First-principles data

Compound	Space group	System	Method	Remark	Result	experiment
Cu2Ga4AsPSe4	C222	-	r2SCAN	-	electron effective mass m* 0.07 mₑ	-
Ti2WMoC4	C2/m	-	LDA	-	theoretical band gap 0.00 eV	-
Ta6CoC3S6	C2/m	-	PBEsol+DMFT	-	largest persistent d-electron local moment in the paramagnet 1.165 μ_B; largest unscreened (instantaneous) d-shell local moment 1.641 μ_B	-
Ga3AlTeSe3	P3m1	-	HSE06+D3	-	atomic volume 26.6 Å^3/atom	-
LaCoInGaBi	P-1	Pmmm order	HSE06	-	theoretical band gap 0.00 eV	-
Ni2AuIn	P4/mmm	-	PBEsol	-	atomic volume 14.1 Å^3/atom	-
K2HfHF5	Amm2	at 8 GPa	MS1	-	median ħω of optical transitions 12.69 eV	-
FePtCuNi2	Pm	Pm order with 43% unlike pairs	r2SCAN	doubtful: it includes the strain energy of another functional's geometry	formation energy 0.02 eV per atom	-
FeGe2	P4/mmm	spins alternating (100) planes	PBEsol	-	density 7.895 g cm⁻³; average nearest-neighbour interatomic distance 2.457 Å	FeGe2 (tetragonal, I4/mcm): density 7.7 g/cm³
W3C2	Cmcm	-	r2SCAN	-	lowest q = 0 optical phonon frequency ν_opt (minus sign if imaginary) 41.27 cm^-1	-
MgCd4Se5	I-4	-	PET-OMAD-S (machine-learned potential)	-	G_Hill 13.97 GPa; E_VRH 38.29 GPa; c11 64.34 GPa; c12 39.57 GPa; c13 44.06 GPa; c33 59.61 GPa	-
K6AsBi	P-6m2	+1% biaxial strain in the (10-10) plane	SCAN+rVV10	-	E_strain 0.589 meV per atom; mean biaxial stress (tension positive) 0.259 GPa	-
CdZnGeO4	P2/m	-	HSE06	-	onset of the high-absorption region (α ≥ 10/μm) 4.315 eV; R(589 nm) 11.42 %; refractive index n (λ = 589 nm) 2.021; optical extinction coefficient at a wavelength of 589 nm 0.000; refractive index n (λ = 193 nm) 2.158; optical extinction coefficient at a wavelength of 193 nm 0.435	-
ScO2	C2/m	-2.4% biaxial strain in the (001) plane	r2SCAN	-	atomic volume 10.3 Å^3/atom	-
BaSiSe3	C2/m	-	PBEsol	-	formation energy -1.13 eV per atom	-
Au8In2SnPbSb4	Cmmm	-	HSEsol	-	average DOS within approximately ±0.4 eV of the Fermi level 0.371 states/eV per atom	-
BaAg4Se3	Cmcm	-	r2SCAN	-	electron effective mass m* 0.17 mₑ	-
RuSb4	C222_1	-	PBEsol	-	lowest q = 0 optical phonon frequency ν_opt (minus sign if imaginary) 60.85 cm^-1	-
Au6GeSO8	I4_1/amd	on the lattice of Ag6GeSO8	PBEsol	-	average DOS within approximately ±0.4 eV of the Fermi level 0.335 states/eV per atom	-
K3Ba6SbP2O3	C2/m	-	r2SCAN	-	hole effective mass (harmonic mean over directions) 0.243 mₑ	-
Cd6SSeTe4	Cm	-	LDA	-	electron effective mass m* 0.09 mₑ	-
PbSiAs2	I-42d	-	LDA	-	atomic volume 24.1 Å^3/atom	-
AuScSe2	P3m1	-	PBEsol+U	-	atomic volume 22.8 Å^3/atom	-
MgB2Se4	I4/m	-	B3LYP	-	theoretical band gap 2.79 eV	-